Computed values

Crystal & Case & Method & Remark & Result \\
\hline
amorphous gallium zinc oxide with an atomic Ga:Zn ratio of 5:1 & Ga atom (bonded to 4 O; 3.65 Å from the defect) at interstitial H (charge +1; as a hydroxyl; nearest metals Ga at 2.3 Å, Zn at 2.3 Å, Ga at 2.7 Å, Ga at 3.0 Å and Ga at 3.6 Å) & DFT (r2SCAN) & such values missed their lab check; a learned potential made the glass; the sign means little, as η is near 1 & quadrupole coupling C_Q of ⁷¹Ga 20.4 MHz; field-gradient asymmetry η 0.97 \\
amorphous indium gallium oxide with an atomic In:Ga ratio of 1:5 & Ga atom (bonded to 4 O; 3.84 Å from the defect) at an O vacancy holding one H (charge -1; as H on metal; the missing O was bonded to 3 Ga; nearest metals Ga at 1.8 Å, Ga at 1.8 Å, Ga at 2.0 Å, Ga at 3.3 Å and Ga at 3.6 Å) & HSE06 on r2SCAN geometries & such values missed their lab check; a learned potential made the glass; metals trap two of the electrons, and in HSE06 such forms are almost never as stable as charge +1 & quadrupole coupling C_Q of ⁷¹Ga -20.0 MHz \\
amorphous indium gallium oxide with an atomic In:Ga ratio of 1:2 & Ga atom (bonded to 4 O; 3.23 Å from the defect) at interstitial H (charge +1; as a hydroxyl; nearest metals Ga at 2.4 Å, Ga at 2.5 Å, In at 3.0 Å, Ga at 3.2 Å and Ga at 3.3 Å) & HSE06 on r2SCAN geometries & such values missed their lab check; a learned potential made the glass; includes a lasting rearrangement of the glass & quadrupole coupling C_Q of ⁷¹Ga 17.7 MHz \\
amorphous phase of In-Ga-Zn-O with 2:3:1 cation stoichiometry & Ga atom (bonded to 4 O at 1.79 to 1.95 Å), defect-free, quenched sample 8 & DFT (r2SCAN) & such values missed their lab check; a learned potential made the glass & quadrupole coupling C_Q of ⁷¹Ga -29.9 MHz; field-gradient asymmetry η 0.36 \\
a-InGaZnO4 (cooling rate 3 K/ps) & Ga atom (bonded to 4 O at 1.84 to 1.87 Å), defect-free, quenched sample 6 & HSE06 on r2SCAN geometries & such values missed their lab check; a learned potential made the glass & quadrupole coupling C_Q of ⁷¹Ga 11.4 MHz \\
amorphous gallium zinc oxide with an atomic Ga:Zn ratio of 2:1 & Ga atom (bonded to 4 O; 2.40 Å from the defect) at an O vacancy holding one H (charge +1; as H on metal; the missing O was bonded to 2 Ga and 2 Zn; nearest metals Zn at 1.9 Å, Ga at 1.9 Å, Zn at 2.4 Å, Ga at 2.4 Å and Zn at 3.4 Å) & DFT (r2SCAN) & such values missed their lab check; a learned potential made the glass & quadrupole coupling C_Q of ⁷¹Ga 22.5 MHz; field-gradient asymmetry η 0.80 \\
amorphous gallium zinc oxide with an atomic Ga:Zn ratio of 1:2 & Ga atom (neighbours O at 1.79, 1.82 and 1.86 Å; H at 1.68 Å; nearest metal Zn at 3.17 Å; 1.68 Å from the defect) at an O vacancy holding one H (charge +1; as H on metal; the missing O was bonded to 1 Ga and 2 Zn; nearest metals Ga at 1.8 Å, Zn at 1.9 Å, Zn at 2.4 Å, Zn at 3.3 Å and Zn at 3.4 Å) & LAK on r2SCAN geometries & such values missed their lab check; a learned potential made the glass & quadrupole coupling C_Q of ⁷¹Ga -11.5 MHz; field-gradient asymmetry η 0.87 \\
Ga2O3 (amorphous) & Ga atom (bonded to 4 O; 3.29 Å from the defect) at an O vacancy holding one H (charge +1; as H on metal; the missing O was bonded to 3 Ga; nearest metals Ga at 1.9 Å, Ga at 2.2 Å, Ga at 2.2 Å, Ga at 3.2 Å and Ga at 3.4 Å) & HSE06 on r2SCAN geometries & such values missed their lab check; a learned potential made the glass & quadrupole coupling C_Q of ⁷¹Ga 8.8 MHz \\
amorphous phase of In-Ga-Zn-O with 1:4:1 cation stoichiometry & Ga atom (bonded to 5 O at 1.87 to 2.07 Å), defect-free, quenched sample 4 & HSE06 on r2SCAN geometries & such values missed their lab check; a learned potential made the glass & quadrupole coupling C_Q of ⁷¹Ga -19.3 MHz \\
amorphous In-Ga-Zn oxide (In:Ga:Zn = 3:2:1) & Ga atom (bonded to 4 O at 1.81 to 1.86 Å), defect-free, quenched sample 7 & DFT (r2SCAN) & such values missed their lab check; a learned potential made the glass; the sign means little, as η is near 1 & quadrupole coupling C_Q of ⁷¹Ga -9.0 MHz; field-gradient asymmetry η 0.95 \\
amorphous indium gallium oxide with an atomic In:Ga ratio of 2:1 & Ga atom (bonded to 5 O at 1.89 to 1.98 Å), defect-free, quenched sample 8 & DFT (r2SCAN) & such values missed their lab check; a learned potential made the glass & quadrupole coupling C_Q of ⁷¹Ga -10.5 MHz; field-gradient asymmetry η 0.73 \\
amorphous phase of In-Ga-Zn-O with 1:1:2 cation stoichiometry & Ga atom (bonded to 4 O; 3.70 Å from the defect) at an O vacancy (charge +2; the missing O was bonded to 2 Ga and 1 Zn; nearest metals Zn at 2.6 Å, Ga at 2.9 Å, Ga at 3.0 Å, Zn at 3.1 Å and Zn at 3.2 Å) & DFT (r2SCAN) & such values missed their lab check; a learned potential made the glass; includes a lasting rearrangement of the glass; the sign means little, as η is near 1 & quadrupole coupling C_Q of ⁷¹Ga -21.5 MHz; field-gradient asymmetry η 0.92 \\
amorphous phase of In-Ga-Zn-O with 1:3:2 cation stoichiometry & Ga atom (bonded to 4 O; to 5 O without the defect; 3.29 Å from the defect) at an O vacancy (charge 0; the missing O was bonded to 2 In, 1 Ga and 1 Zn; nearest metals In at 1.8 Å, Zn at 1.9 Å, In at 2.3 Å, Zn at 3.2 Å and Ga at 3.2 Å) & LAK on r2SCAN geometries & such values missed their lab check; a learned potential made the glass; includes a lasting rearrangement of the glass & quadrupole coupling C_Q of ⁷¹Ga 13.4 MHz \\
amorphous phase of In-Ga-Zn-O with 1:1:4 cation stoichiometry & Ga atom (with a share of the trapped electrons; neighbours O at 1.88, 1.90 and 1.92 Å; nearest metal In at 2.58 Å; 1.55 Å from the defect) at an O vacancy with one H 4.2 Å away (charge -1; as H on metal; the missing O was bonded to 1 In and 3 Zn; the metals nearest to the vacant site are Ga at 1.5 Å, In at 1.8 Å, Zn at 2.5 Å, Zn at 2.6 Å and Zn at 3.3 Å) & HSE06 on r2SCAN geometries & such values missed their lab check; a learned potential made the glass; metals trap two of the electrons, and in HSE06 such forms are almost never as stable as charge +1 & quadrupole coupling C_Q of ⁷¹Ga -22.7 MHz; field-gradient asymmetry η 0.72 \\
amorphous phase of In-Ga-Zn-O with 2:1:3 cation stoichiometry & Ga atom (bonded to 5 O; 3.26 Å from the defect) at two interstitial H from a split H2 (charge 0; as one H on metal and a hydroxyl; the metals nearest to either H are Zn at 1.7 Å, Zn at 1.8 Å, Zn at 2.2 Å, In at 2.6 Å and In at 2.8 Å) & DFT (r2SCAN) & such values missed their lab check; a learned potential made the glass & quadrupole coupling C_Q of ⁷¹Ga -9.9 MHz; field-gradient asymmetry η 0.53 \\
amorphous phase of In-Ga-Zn-O with 1:2:1 cation stoichiometry & Ga atom (bonded to 4 O at 1.81 to 1.85 Å), defect-free, quenched sample 7 & HSE06 on r2SCAN geometries & such values missed their lab check; a learned potential made the glass & quadrupole coupling C_Q of ⁷¹Ga -18.9 MHz \\
amorphous In-Ga oxide (In:Ga = 1:1) & Ga atom (bonded to 5 O and 1 H; to 4 O without the defect; 1.97 Å from the defect) at an O vacancy with one H 2.1 Å away (charge -1; as H on metal; the missing O was bonded to 3 Ga; the metals nearest to the vacant site are Ga at 1.7 Å, In at 1.7 Å, Ga at 2.7 Å, Ga at 3.3 Å and Ga at 3.4 Å) & LAK on r2SCAN geometries & such values missed their lab check; a learned potential made the glass; metals trap two of the electrons, and in HSE06 such forms are almost never as stable as charge +1; includes a lasting rearrangement of the glass & quadrupole coupling C_Q of ⁷¹Ga 7.4 MHz \\